Calculated properties

tetragonal EuFe₂Si₂ (space group I4/mmm), chromium incorporated on the iron sublattice, 1 in 10 by PBEsol => lattice parameter a 3.938 Å, unit-cell edge length c 9.800 Å, average distance from the impurity site to the 4 nearest atoms 2.340 Å, volume change per atom 0.975 %
rhombohedral Ta₆Nb (space group R-3), (10-10)-oriented surface, 10.6 Å film by vdW-DF (remark: doubtful: it includes the strain energy of another functional's geometry) => surface energy γ 2.46 J m⁻²
tetragonal TiPd₄Ni₃Ge₄ (space group P-42m), (001)-oriented surface, 6.4 Å film by PBEsol => surface energy γ 0.92 J m⁻²
trigonal Cd₅Zn₃S₃Se₅ (space group P3m1), arsenic incorporated on the sulfur sublattice (site 1 of 3), 1 in 9 by r²SCAN+rVV10 => substitution energy 2.35 eV
orthorhombic Cu₂ZnGeS₂Se₂ (space group Pmn2₁), (010)-oriented surface, 13.2 Å film by HSE06 (remark: doubtful: it includes the strain energy of another functional's geometry) => surface energy γ 0.13 J m⁻²
tetragonal BaAg₂Zn₂ (space group I4/mmm), (100)-oriented surface, 9.4 Å film by LDA => workfunction 3.52 eV
tetragonal KLiZnTe₂ (space group I-4m2), (100)-oriented surface, 8.7 Å film by r2SCAN => calculated E_gap 1.66 eV
A15 Nb3Ge (space group Pm-3n), Li substituting for Ge, 1 in 8 by LDA (remark: doubtful: it includes the strain energy of another functional's geometry) => substitution energy 2.93 eV
monoclinic LuInSc₂Tl₄Se₈ (space group C2/m) by HSE12 => calculated E_gap 0.21 eV
Sr3As2 (space group C2/m), Ge substituting for As, 1 in 14 by r²SCAN+rVV10 => net spin magnetic moment per cell 1 Bohr magnetons, maximum site-projected spin moment 0.441 Bohr magnetons
cubic MgLaZnIn (space group F-43m), mercury incorporated on the zinc sublattice, 1 in 8 by r2SCAN => substitution energy -0.45 eV
CdGaNO (space group Pca21), Hg substituting for Ga, 1 in 8 by HSE06 => calculated width of the largest electronic gap close to EF 1.145 eV, calculated gap between the highest occupied and lowest unoccupied levels 1.145 eV, net spin magnetic moment per cell 1 Bohr magnetons, maximum site-projected spin moment 0.562 Bohr magnetons
WTi2SiC4 (space group P3m1), Ta substituting for W, 1 in 4 by r2SCAN => density of states within about 0.4 eV of the Fermi energy 0.249 states/eV per atom
monoclinic Y₂CoMnO₆ (space group P2₁/c), (010)-oriented surface, 8.3 Å film by HSE06 => density of states within about 0.2 eV of the Fermi energy 0.099 states/eV per atom, spin polarization near the Fermi level 100 %, maximum site-projected spin moment 3.308 Bohr magnetons
tetragonal Ti₄WMn₅ (space group P4/mmm), (110)-oriented surface, 8.3 Å film by PBEsol => surface energy γ 2.95 J m⁻²
cubic RhIn₂ (space group Fm-3m), (110)-oriented surface, 11.1 Å film by LDA => workfunction 4.56 eV
triclinic ZnAl₂SeTe₃ (space group P1) by PBEsol+D3(BJ) => ΔHf -0.42 eV per atom
cubic La₆Sn₂NO (space group Fm-3m), phosphorus incorporated on the nitrogen sublattice, 1 in 4 by WC => density of states within about 0.4 eV of the Fermi energy 0.778 states/eV per atom
rhombohedral Y₄Ag₂ZnAl (space group R-3m), (10-10)-oriented surface, 7.3 Å film by r²SCAN+SOC => density of states within about 0.2 eV of the Fermi energy 0.906 states/eV per atom
orthorhombic Rb₂CuAuI₄Br₂ (space group Fmmm) by PET-OMat-S (machine-learned potential) => cell volume per atom 39.3 Å^3/atom
TaV2Ga (space group P4/mmm), Sn substituting for Ga, 25% Sn by r2SCAN => lattice parameter a 3.230 Å, unit-cell edge length c 5.814 Å, average distance from the impurity site to the 14 nearest atoms 2.906 Å, volume change per atom 2.850 %
orthorhombic TiCoP (space group Pnma), (010)-oriented surface, 7.0 Å film by LDA => calculated E_gap 0.00 eV
Au2BrI (space group P42cm), sheet, 1 layer by rVV10 => cleaving energy 0.36 J m⁻²
cubic MoNi₇ (space group Fm-3m), neutral vacant molybdenum site, 32-atom cell by HSE06 => density of states within about 0.4 eV of the Fermi energy 0.404 states/eV per atom, spin polarization near the Fermi level 2.09 %, net spin magnetic moment per cell 15.21 Bohr magnetons, maximum site-projected spin moment 1.252 Bohr magnetons